Calculated properties

According to r2SCAN+rVV10, a surface Ir atom (bonded to 9 Ir, and to N of the adsorbate; 0.2 Å above the adsorbate-free surface's top heavy atom; one of 3 alike) beside intact adsorbed Ta(NtBu)(NEt2)3 on clean Ir(111) surface (coverage 0.63 × 10¹⁴ cm⁻²) has a shortest bond length Ir-Ir of 2.69 Å, a longest bond length Ir-Ir of 2.81 Å and a bond length Ir-N (to the adsorbate) of 2.18 Å.